Computed values

PET-MAD-S 1.6 (machine-learned potential) run on Ge2Sn3 [F222], Sb atom occupying a Sn lattice site (site 2 of 3), sublattice concentration 1/18 finished: ΔE_sub = 0.24 eV
r2SCAN run on Au3Ba2CaSn4 [P-4m2], neutral interstitial Ba, 30-atom simulation cell finished: density of electronic states g(E) within roughly 0.4 eV on either side of the Fermi level = 0.384 states/eV per atom
r2SCAN run on N3Y2Zr [I4/mmm], Sc atom occupying an Y lattice site, sublattice concentration 1/10 finished: density of electronic states g(E) within roughly 0.4 eV on either side of the Fermi level = 0.184 states/eV per atom
r2SCAN run on NbW2Mo4 [Fmmm] finished: density of electronic states g(E) within roughly 0.2 eV on either side of the Fermi level = 0.441 states/eV per atom
r2SCAN run on LaGe5 [Immm] finished: density of electronic states g(E) within roughly 0.4 eV on either side of the Fermi level = 0.394 states/eV per atom
HSE06 run on GeMo2Si7W2 [P4mm], neutral Mo vacancy (next to 10 Si), 48-atom simulation cell finished: density of electronic states g(E) within roughly 0.4 eV on either side of the Fermi level = 0.095 states/eV per atom
OFR2 run on Mn5Si3-type Si3Y5, Be atom occupying a Si lattice site, sublattice concentration 1/18 (remark: doubtful: it includes the strain energy of another functional's geometry) finished: ΔE_sub = 2.46 eV
HSE06 run on SrIr5Zn7 [C2], neutral Ir-on-Zn antisite (next to 4 Ir and 6 Zn), 26-atom cell, from the pure elements (remark: doubtful: it includes the strain energy of another functional's geometry) finished: energy of formation = 1.69 eV
PBEsol run on AlLaPtSi2 [I4mm], neutral Al-on-La antisite, pure-element reservoirs, 45-atom supercell finished: energy of formation = 4.27 eV
HSE03 run on In5PAs4 [Imm2], (100) surface, 8.5 Å film finished: IP = 5.30 eV
PBEsol+DMFT run on Ba2Ni3PdP8 [P-4m2] finished: max. long-lived d moment (PM state) = 0.059 Bohr magnetons, maximum short-time (τ = 0) d-shell moment = 0.978 Bohr magnetons, effective mass enhancement = 1.116
BEEF-vdW run on Sc2Ni6Si [C2/m], (100) surface, 8.3 Å film finished: electron work function = 4.15 eV
r2SCAN run on Al3Cu3Ti2 [Pmmm], Sn atom occupying an Al lattice site (site 2 of 3), sublattice concentration 1/12 finished: ΔE_sub = 0.10 eV
HISS+SOC run on TlHfS2F [P21/m] finished: calculated lowest direct band-gap energy E_dir = 2.577 eV
PBEsol run on orthorhombic barium disilicide, vanadium atom occupying a Si lattice site (site 2 of 3), sublattice concentration 1/16 finished: total spin magnetic moment of the cell = 3 Bohr magnetons, largest single-site spin moment (m_max) = 2.259 Bohr magnetons
PBEsol run on Ag2CdGeSe2Te2 [Fmm2] finished: formation enthalpy = -0.17 eV per atom
PBEsol run on GeO2 (germania) [C2/m] finished: formation enthalpy = -1.71 eV per atom; vs measured: GeO2 (phase not stated): formation enthalpy = -580 kJ/mol (298 K)
r2SCAN+D3(BJ)-ATM run on LiLuTe2 [P-3m1], (11-20) facet, film thickness 8.4 Å finished: electron affinity (EA) = 3.49 eV
r2SCAN run on CuPtZn3 [C2/c] finished: a-axis length = 4.570 angstrom, b = 13.57 angstrom, c = 4.556 angstrom
r2SCAN run on B4CoFe4Ni3 [Amm2], neutral Ni-on-Fe antisite (next to 4 B, 1 Co, 3 Fe and 7 Ni), 36-atom simulation cell finished: density of electronic states g(E) within roughly 0.4 eV on either side of the Fermi level = 0.592 states/eV per atom, near-EF spin polarization = -48.47 %, total spin magnetic moment of the cell = 32.27 Bohr magnetons, largest single-site spin moment (m_max) = 2.509 Bohr magnetons
HISS run on double perovskite InNbO6Sr2 [P2_1/c], (010) facet, film thickness 8.6 Å finished: calculated lowest direct band-gap energy E_dir = 4.721 eV
r2SCAN run on I2Pb3S2, (110)-oriented film, film thickness ~12 Å, plane indexed on the ordered lattice, Sr replacing the outermost Pb atoms finished: IP = 5.85 eV
PBEsol run on AsGa4NP2 [P3m1] finished: formation enthalpy = -0.22 eV per atom
r2SCAN run on AuInNiRh [F-43m], Cd atom occupying an Au lattice site, sublattice concentration 1/8 finished: a-axis length = 6.265 angstrom, average distance from the impurity site to the 8 nearest atoms = 2.710 angstrom, relative change in mean atomic volume = 0.249 %